Calculated properties

| formula | space group | method | remark | result |
|---|---|---|---|---|
| tetragonal PdHg(110) on bcc Mo(111) | - | r2SCAN+rVV10 | - | work of separation 3.09 J/m²; shortest distance across 2.65 Å; contact potential 0.450 eV |
| GaAs0.4375Sb0.5625/Al0.25Ga0.75As0.5Sb0.5 on In0.1875Al0.8125As(001) | - | HSE06 + spin-orbit coupling | - | electron barrier from the first layer into the second 0.148 eV; hole barrier from the first layer into the second 0.196 eV; calculated first layer's gap 0.774 eV; calculated second layer's gap 1.12 eV |
| P213 CoSi(100) on I4/mmm TaNi2(001) | - | r2SCAN+rVV10 | - | work of separation 4.49 J/m²; shortest distance across 2.29 Å; contact potential -0.580 eV |
| rhombohedral GaF3(01-12) on ferroelectric orthorhombic HfO2(100) | - | r2SCAN+rVV10 | - | work of separation 2.23 J/m²; shortest distance across 1.89 Å; interface dipole 2.44 eV |
| cubic TiC(100) on rock-salt NiO(100) | - | r2SCAN+rVV10 | this method failed a lab check: work of separation | work of separation 3.12 J/m² |
| P42/mnm GeO2(110) on P-4m2 CdZnTe2(100) [zincblende (110)] | - | r2SCAN+rVV10 with HSE06 band edges | - | valence offset (film less substrate) -2.73 eV; conduction offset (film less substrate) -0.508 eV |
| rhombohedral InSe(0001) on zircon-type YVO4(100) | - | r2SCAN+rVV10 | - | work of separation 0.277 J/m²; shortest distance across 3.07 Å; interface dipole 0.0671 eV |
| spinel Mg2GeO4(110) on cubic BaSnO3(110) | - | r2SCAN+rVV10 | - | work of separation 3.35 J/m²; shortest distance across 1.78 Å; interface dipole 0.877 eV |
| TaSi2/AlSb(001) stack | - | r2SCAN with HSE06 band edges | this method failed a lab check: a barrier's change between two contacts on one III–V crystal; this method failed a lab check: a barrier's change between two nitrides or other such compounds on Si or Ge | electron barrier 0.982 eV; hole barrier 0.589 eV |
| cubic GaSb(100) on defect chalcopyrite ZnAl2Te4(001), coincidence cell 2 | - | r2SCAN+rVV10 | - | work of separation 1.29 J/m²; shortest distance across 2.62 Å; interface dipole -0.386 eV |
| Fm-3m Pt(110) on P-3m1 CaZn2P2(0001) | - | r2SCAN+rVV10 with HSE06 band edges | this method failed a lab check: a barrier's change between two metals on one substrate | electron barrier 1.02 eV; hole barrier 0.474 eV |
| SrSn0.25Ti0.75O3–Ba0.5Pb0.5Zr0.75Ge0.25O3 heterointerface, coherently strained to (001)-oriented KTaO3 | - | a dielectric-dependent hybrid + spin-orbit coupling | - | hole barrier from the first layer into the second -0.676 eV; calculated first layer's gap 3.74 eV; calculated second layer's gap 4.61 eV |
| cubic LaMg(100) on rock-salt LiF(100) | - | r2SCAN+rVV10 | this method failed a lab check: work of separation | work of separation 0.348 J/m² |
| MgAl2Se4 on GaSe | - | r2SCAN+rVV10 with HSE06 band edges | - | electron barrier from the lower sheet into the upper 0.0765 eV |
| hexagonal Cd(0001) on monoclinic HfZrO4(102) [ferroelectric hafnia (210)] | - | r2SCAN+rVV10 | - | shortest distance across 2.32 Å; interface dipole 0.162 eV |
| film of Rh(111) on lithium niobate-structured LiNbO3(11−20) | - | r2SCAN+rVV10 with HSE06 band edges | - | electron barrier 1.40 eV |
| Zr/BeTe(001) stack | - | r2SCAN | - | interface energy -0.389 J/m² |
| 1L HfSe2 supported on Cd(0001) | - | r2SCAN+rVV10 | - | unrelaxed work of separation 0.506 J/m²; spacing 3.12 Å; work function of the contact 3.93 eV; change of vacuum level on adding the sheet 0.945 eV |
| Im-3m V(110) on P63/mmc Sm(0001), fit 2 | - | r2SCAN+rVV10 | - | work of separation 3.21 J/m²; shortest distance across 2.83 Å; contact potential 1.61 eV |
| SrMgAg2 | P63/mmc | r2SCAN | - | bulk modulus 35 GPa |
| InSe(0001) [P63/mmc] on cubic BaTe(100) | - | r2SCAN+rVV10 | - | work of separation 0.294 J/m²; shortest distance across 3.69 Å; interface dipole 0.328 eV |
| MgNbRu2 | P4/mmm | r2SCAN | - | shear modulus 87 GPa; Young's modulus 224 GPa |
| cubic HfO2(110) on trigonal SiO2(10-10) | - | r2SCAN+rVV10 | - | shortest distance across 1.61 Å |
| rhombohedral PdCoO2(01-12) on hexagonal NiAs(10-11), coincidence cell 2 | - | r2SCAN+rVV10 | - | shortest distance across 1.88 Å; contact potential 0.533 eV |